DFT results

Hg4TeSe3 (Pm, #6) by HSE06+D3(BJ) -> CBM effective mass 0.14 m₀
Rb4HClBr2 (P2/m, #10) by DFT-LDA (remark: doubtful) -> CBM effective mass 1.37 m₀
CdGa2SiAs4 (I-42m, #121) by DFT-LDA -> CBM effective mass 0.03 m₀
NaIrS2 (P-3m1) by LDA (VWN) -> CBM effective mass 0.36 m₀
ZrSnGe2O8 (Imm2, #44) by DFT (PBEsol) -> CBM effective mass 0.28 m₀
NbRhSi (F-43m, #216) by r2SCAN meta-GGA -> CBM effective mass 0.20 m₀
Mg2TeSe (P4/nmm, #129), 2/2 superlattice by WC -> CBM effective mass 0.25 m₀
Pb2Zn2Se3Te (Pm) by DFT (PBEsol) -> CBM effective mass 0.22 m₀
CuMg2GaS4 (I-4, #82) by HISS -> CBM effective mass 0.26 m₀
HfZr2SSe5 (Cm, #8) by SCAN (remark: doubtful) -> CBM effective mass 0.54 m₀
BeAg2HfTe3Se (P1, #1) by r2SCAN meta-GGA -> CBM effective mass 0.62 m₀
zinc metatitanate (Cmc21, #36) by HSE06 hybrid DFT (remark: doubtful) -> CBM effective mass 2.20 m₀
K2Li2PtO4 (C2/m, #12) by DFT-LDA (remark: doubtful) -> CBM effective mass 4.78 m₀
InGa3SbAs3 (Pm, #6) by TASK -> CBM effective mass 0.05 m₀
CsScTe2 (P63/mmc, #194) by DFT-LDA -> CBM effective mass 0.49 m₀
GaAlNP (Cc, #9) by DFT-LDA (remark: doubtful) -> CBM effective mass 0.33 m₀
RbKCsRhH6 (P3m1, #156) by r²SCAN+D3(BJ)-ATM+SOC -> CBM effective mass 0.64 m₀
RbNaLi2S2 (P4mm, #99) by optB88-vdW -> CBM effective mass 0.35 m₀
YInV2O8 (I-4, #82) by DFT (PBEsol) (remark: doubtful) -> CBM effective mass 2.04 m₀
CaMgGe (F-43m, #216) by PBEsol+D3 -> CBM effective mass 0.32 m₀
Mg2SrBr6 (P-62m, #189) by AM05 -> CBM effective mass 0.26 m₀
RbLaSnBr6 (P312) by DFT (PBEsol) (remark: doubtful: two programs disagree under PBEsol) -> CBM effective mass 3.91 m₀
KMg3ZnPAs2 (Pmm2) by DFT-LDA (remark: doubtful) -> CBM effective mass 0.25 m₀
KY2NbO6 (R3, #146) by r2SCAN meta-GGA (remark: doubtful) -> CBM effective mass 3.88 m₀